Computed values

r2SCAN+rVV10 on rescaled r2SCAN geometries run on tungsten carbide (P-6m2, hexagonal), Br_i defect, Br takes a site of C and pushes that atom out, under 1 bar each of HBr and H2, if no compound forms (remark: not checked against measurements; the small cell strains the interstitial, raising its energy) finished: log10 of the bromine solubility (atoms per host atom) at 100 °C = -157.3, log10 of the bromine solubility (atoms per host atom) at 400 °C = -89.6, log10 of the bromine solubility (atoms per host atom) at 800 °C = -58.0
r²SCAN run on purple plague (Fm-3m, cubic), Br_i defect, under 1 bar each of HBr and H2, if no compound forms (remark: not checked against measurements; the lowest interstitial has a host atom off its site, which may take a high barrier to reach; in the undisturbed crystal it would dissolve less, bind to vacancies much more strongly and perhaps move faster) finished: log10 of the bromine solubility (atoms per host atom) at 100 °C = -51.9, log10 of the bromine solubility (atoms per host atom) at 400 °C = -30.6, log10 of the bromine solubility (atoms per host atom) at 800 °C = -20.7
RPBE on rescaled r2SCAN geometries run on tantalum carbide (Fm-3m, cubic), Br_i defect, Br takes a site of C and pushes that atom out, under 1 bar of Br2, if no compound forms (remark: not checked against measurements; the small cell strains the interstitial, raising its energy) finished: log10 of the bromine solubility (atoms per host atom) at 100 °C = -148.7, log10 of the bromine solubility (atoms per host atom) at 400 °C = -84.4, log10 of the bromine solubility (atoms per host atom) at 800 °C = -54.5
r²SCAN run on MoN (Pnma), interstitial Br, Br takes a site of N and pushes that atom out, under 1 bar each of HBr and H2, if no compound forms (remark: not checked against measurements; the defect's cell may have distorted, which slightly raises its energy; the small cell strains the interstitial, raising its energy) finished: log10 of the bromine solubility (atoms per host atom) at 100 °C = -120.7, log10 of the bromine solubility (atoms per host atom) at 400 °C = -69.4, log10 of the bromine solubility (atoms per host atom) at 800 °C = -45.5
r²SCAN run on platinum dialuminide (Fm-3m, cubic), Br_i defect, Br takes a site of Pt and pushes that atom out, under 1 bar each of HBr and H2, if no compound forms (remark: not checked against measurements; the lowest interstitial has a host atom off its site, which may take a high barrier to reach; in the undisturbed crystal it would dissolve less, bind to vacancies much more strongly and perhaps move faster) finished: log10 of the bromine solubility (atoms per host atom) at 100 °C = -26.7, log10 of the bromine solubility (atoms per host atom) at 400 °C = -16.6, log10 of the bromine solubility (atoms per host atom) at 800 °C = -11.9
RPBE on rescaled r2SCAN geometries run on tungsten mononitride (Pm-3m, cubic), Br_i defect, Br takes a site of N and pushes that atom out, under 1 bar of Br2, if no compound forms (remark: not checked against measurements; the lowest interstitial has a host atom off its site, which may take a high barrier to reach; in the undisturbed crystal it would dissolve less, bind to vacancies much more strongly and perhaps move faster; the small cell strains the interstitial, raising its energy) finished: log10 of the bromine solubility (atoms per host atom) at 100 °C = -79.8, log10 of the bromine solubility (atoms per host atom) at 400 °C = -46.0, log10 of the bromine solubility (atoms per host atom) at 800 °C = -30.3
RPBE on rescaled r2SCAN geometries run on Ta (Im-3m), interstitial Br, under 1 bar of Br2, if no compound forms (remark: not checked against measurements) finished: log10 of the bromine solubility (atoms per host atom) at 100 °C = -62.6, log10 of the bromine solubility (atoms per host atom) at 400 °C = -36.8, log10 of the bromine solubility (atoms per host atom) at 800 °C = -24.8
r2SCAN+rVV10 on rescaled r2SCAN geometries run on iridium monosilicide (Pnma, orthorhombic), Br_i defect, Br takes a site of Si and pushes that atom out, under 1 bar each of HBr and H2, if no compound forms (remark: not checked against measurements; the lowest interstitial has a host atom off its site, which may take a high barrier to reach; the small cell strains the interstitial, raising its energy) finished: log10 of the bromine solubility (atoms per host atom) at 100 °C = -89.9, log10 of the bromine solubility (atoms per host atom) at 400 °C = -51.9, log10 of the bromine solubility (atoms per host atom) at 800 °C = -34.2
RPBE on rescaled r2SCAN geometries run on copper (Fm-3m, cubic), Br_i defect, under 1 bar each of HBr and H2, if no compound forms (remark: not checked against measurements; the small cell strains the interstitial, raising its energy) finished: log10 of the bromine solubility (atoms per host atom) at 100 °C = -79.5, log10 of the bromine solubility (atoms per host atom) at 400 °C = -45.7, log10 of the bromine solubility (atoms per host atom) at 800 °C = -29.9